First-principles data

compound & case & method & remark & result \\
\hline
diamond (C) & Mg–Ge complex (MgC–GeC), charge -1, spin 1/2, about Cs symmetry, nucleus: C with 4 C at 1.52 to 1.55 Å, 4.27 Å from the atom with the most spin & r2SCAN on HSE06 geometries & - & Voronoi spin population of the atom 0.012 electrons \\
α-Ga2O3 (R-3c) with Si on 3.12% of the Ga sites (1.3×10²¹ cm⁻³) & periodic array of neutral dopants, at the undoped r2SCAN lattice, no spin-orbit coupling & r2SCAN & not checked against measurements & number of free electrons per dopant atom 1 \\